First-principles data

Au2C3S3 (space group P-1)
functional: PBEsol+D3(BJ)
remark: doubtful: it includes the strain energy of another functional's geometry
formation energy: 0.20 eV/atom

iron bismuth hafnium oxide (FeBi$_2$HfO$_6$) (space group P2$_1$/c)
functional: revPBE0
remark: doubtful
computed maximum gap around the Fermi energy: 3.503 eV

CsRbY2Se4 (space group P-6m2), neutral Y vacancy, 32-atom cell
functional: DFT (r2SCAN)
largest on-site spin moment: 0.468 Bohr magnetons

Hf-Mn-Pd compound HfMnPd$_6$ (space group P4/mmm)
functional: DFT (r2SCAN)
unit cell dimension a: 3.952 angstrom
length of lattice vector c: 7.873 angstrom

osmium thallium oxide (OsTlO$_3$) (space group R-3)
functional: DFT (r2SCAN)
density: 8.791 g/cm^3

Ga$_3$NAsSb (010) (space group Cm), 5.7 Å slab
functional: hybrid DFT (HSE06)
ionisation energy: 5.39 eV

magnesium dicarbide (MgC$_2$) (space group P4$_2$/mnm), Cl incorporated on the Mg sublattice (Cl$_\text{Mg}$), 1 out of 16
functional: DFT (PBEsol)
net spin magnetic moment per cell: 1 Bohr magnetons
largest on-site spin moment: 0.285 Bohr magnetons

Co-Ni-Cu compound CoNi$_3$Cu$_3$ (space group R3m), (11-20) surface plane, 3.7 Å slab
functional: PBEsol+DMFT
largest screened d-shell local moment in the paramagnetic phase: 1.537 Bohr magnetons
instantaneous d-shell moment (maximum over sites): 1.847 Bohr magnetons
quasiparticle mass enhancement factor m*/m$_b$: 3.862

Co-Zn compound CoZn$_8$ (space group P-62m)
functional: DFT (r2SCAN)
average volume per atom: 13.7 Å³ per atom

Hf3Nb3CoSb2 (space group P-62m)
functional: DFT (r2SCAN)
electronic DOS in a window of about ±0.4 eV centered on the Fermi energy: 0.510 states/eV per atom
Hill shear modulus: 77.72 GPa
VRH Young's modulus: 199.8 GPa
elastic constant C$_{11}$: 262.1 GPa
elastic constant C$_{12}$: 120.1 GPa
elastic constant C$_{13}$: 97.13 GPa

Ti-Au-In compound Ti$_3$Au$_2$In (space group P4/mmm)
functional: PBEsol+DMFT
largest screened d-shell local moment in the paramagnetic phase: 0.465 Bohr magnetons
instantaneous d-shell moment (maximum over sites): 1.716 Bohr magnetons

orthorhombic magnesium germanium nitride, Co incorporated on the Ge sublattice (Co$_\text{Ge}$), x_Co = 25%
functional: mBJ
computed energy gap between occupied and unoccupied states: 1.412 eV

Ni-Cu-Ga compound NiCu$_8$Ga$_6$ (space group R-3), (10-11) surface plane, 11.0 Å slab
functional: HSEsol
computed E$_{gap}$: 0.00 eV

NiIrY$_2$B$_2$N$_2$ (space group P-4m2)
functional: PBEsol+DMFT
largest screened d-shell local moment in the paramagnetic phase: 0.031 Bohr magnetons
instantaneous d-shell moment (maximum over sites): 1.044 Bohr magnetons

Au-Zn-Sn compound Au$_3$ZnSn$_3$ (space group R-3)
functional: DFT (r2SCAN)
electronic DOS in a window of about ±0.4 eV centered on the Fermi energy: 0.365 states/eV per atom

LiIrSn4 (space group Fmmm), Cu substituting for Li, 1 in 4
functional: DFT (PBEsol)
substitution energy E$_{sub}$: 1.20 eV